{"compound": "Mo3VS5Se3", "space_group": "P3m1, #156", "system": "v_S[0] (site 2 of 5), 36-atom supercell, elemental reference states", "method": "DFT-LDA", "remark": "doubtful: it includes the strain energy of another functional's geometry", "formation energy [eV]": 3.7}